DFT results

When MnCoPtNi (Pmmm) ((100) plane strained biaxially by -2.25%) is calculated with GGA-PBEsol, the lattice parameter a is 3.667 Å, the lattice constant b is 3.535 Å, the length of lattice vector c is 3.596 Å, the volumetric mass density is 13.10 g/cm³, the mean nearest-neighbour distance is 2.521 Å and the d_min(Pt–first shell) is 2.521 Å. When GeSi2O6 (C2) (-1.2% biaxial strain in the (001) plane) is calculated with SevenNet-l3i5 (machine-learned potential), the cell volume per atom is 13 Å³/atom. When AuYS₂ (P3m1) is calculated with SevenNet-0 (machine-learned potential) (remark: doubtful: it includes the strain energy of another functional's geometry), the formation energy from the elements is -1.1 eV atom⁻¹. We ran EAM (force field) on MoSi2-type Au₂Al (I4/mmm) (P = 16 GPa) (remark: without LO-TO splitting) and found that its maximum zone-center phonon frequency (no LO-TO splitting) is 266 cm^-1. We ran SevenNet-0 (machine-learned potential) on Mn4N (Pm-3m) and found that its arithmetic mean of the Voigt and Reuss shear moduli is 61.15 GPa, its Hill-averaged Young's modulus is 169.4 GPa, its second-order elastic constant C11 is 350.7 GPa, its second-order elastic constant C12 is 192.6 GPa and its second-order elastic constant C44 is 51.44 GPa. We ran PET-OMat-S (machine-learned potential) on Au₃CuNi₂Sn₂ (Amm2) (-1.2% uniaxial strain parallel to [100]) and found that its strain energy is 0.570 meV/atom and its longitudinal stress in uniaxial tension (+) or compression (−) is -0.878 GPa. When Cu₃TaAs₂I₂ (Cmm2) is calculated with PW91, the me* is 1.32 m_e. We ran GLLB-SC on HfZrO₄ (I4₁/a) (+1.5% uniaxial strain parallel to [001]) and found that its me* is 1.23 m_e.